Computed values

## cubic molybdenum (Mo) (Im3̄m, #229), C-F pair, with C interstitial and F substituting off-center for Mo,, supercell of 108 sites, d(C–F) = 2.62 Å, no host neighbors in common, CN(C–Mo) = 5, CN(F–Mo) = 4
r²SCAN results
remark: not checked against measurements; may include binding to the vacancy beside F; the interaction reaches far, so further shells and periodic images may matter
binding energy (positive for attraction): 0.351 eV